Calculated properties

Compound	System	Theory	KE(defect C)/KE(mode)	Modal kinetic energy fraction (one C at 1.42 Å from the defect C)	Angle between the c axis and the displacement of the defect C atom [°]
4H-SiC	carbon-on-silicon antisite adjacent to a substitutional scandium impurity at the silicon site (C_Si–Sc_Si), 4H polytype, charge 0, Cs symmetry, local vibrational mode: the highest of 4, mainly a stretch of C-C	DFT-r2SCAN	0.53	0.43	7